First-principles data

With LDA, we obtain for a neutral vacant Se site (Va_Se) in a sheet of Mo2SSeTe2 (36 atoms per supercell, pure elements as reference) (remark: doubtful: it includes the strain energy of another functional's geometry) an E_form of 3.1 eV.
Calculations on Ir substituting for Co (6-fold site) in Hf4Co7Ge6 (Im-3m) (1 in 14) with r2SCAN+rVV10 yield a DOS near EF (about ±0.4 eV) of 0.460 states/eV per atom.
Calculations on the (100) surface of MgRu2Ge2 (I4/mmm) (4.2 Å film) with HSE06 yield a computed bandgap energy of 0.0 eV.
With MACE-MPA-0 (machine-learned potential), we obtain for Zn2Cd2MgSe5 (R3m, rhombohedral) a frequency of the lowest Γ-point optical mode (negative values denote imaginary frequencies) of 25.61 cm-1.